Calculated properties

elementary step AlH3(N(CH3)3)(ads) → AlH3(ads) + N(CH3)3(ads) on Mo(110) bearing an I precoverage of 5.3 nm⁻², supercell area of 1.12 nm²
functional: RPBE//rev-vdW-DF2
remark: the layer rearranges into a higher form than its reference, and a lower one may exist; no saddle, and the path may rise further
energy of the proposed path's top relative to the gas-phase reactant: -0.01 eV

the reaction SiH2I2* → SiHI2* + H* on Si-terminated TaSi2(10-12) precovered with 7.9 Br per nm², 1.53 nm² cell
functional: optB88-vdW//rev-vdW-DF2
remark: the same calculation in rev-vdW-DF2 missed its lab check on clean surfaces' barriers; the layer has a lower arrangement that the search missed; the surface itself rearranges; the layer rearranges into a higher form than its reference, and a lower one may exist; may include a further rebuilding of the surface; the barrier may be far too high, as the top wasn't joined to the reactant; no saddle, as the path falls straight to the products
energy of the proposed path's top relative to the gas-phase reactant: 1.79 eV

elementary step I2* → 2 I* on Ti5Si3(0001) with mixed Si/Ti termination
functional: rev-vdW-DF2
remark: this method missed its lab check; the program warned about an electronic state; no saddle was found on the path; a reactant or product has no intact minimum
energy of the proposed path's top relative to the gas-phase reactant: -2.56 eV

surface reaction SiH4_ads → SiH3_ads + H_ads on Ir(211) with 3.7 × 10¹⁴ cm⁻² of preadsorbed Si, supercell area of 1.09 nm²
functional: rev-vdW-DF2
remark: this method missed its lab check on clean surfaces' barriers; no saddle was found on the path; a reactant or product has no intact minimum; further bonds break past the saddle
energy of the proposed path's top relative to the gas-phase reactant: -0.15 eV